Computed values

crystal & system & theory & remark & result \\
\hline
Sc/Ta co-doped tetragonal Hf$_{0.5}$Zr$_{0.5}$O$_{2}$ (P42/nmc) with 3.12% Sc and 3.12% Ta on the cation sites & zero external stress, random alloy modelled by one Hf$_{15}$Zr$_{15}$ScTaO$_{64}$ SQS & r2SCAN+rVV10 & - & effective coordination number of tantalum 4.6; average bond length of Ta 1.952 Å; effective coordination number of oxygen 3.3; average bond length of O 2.139 Å \\
CaTiO$_{3}$ perovskite with 2 Ta on Ti sites and 1 calcium vacancy per 8 f.u. & minimum-energy configuration among those examined, symmetry P1, at zero applied stress & r2SCAN+rVV10 & not checked against measurements & Ta effective coordination number 5.9; maximum Ta displacement from the ideal position 0.09 Å; average Ti bond length 1.946 Å; shortest Ti bond length 1.795 Å; Ti effective coordination number 5.7; maximum Ti displacement from the ideal position 0.15 Å \\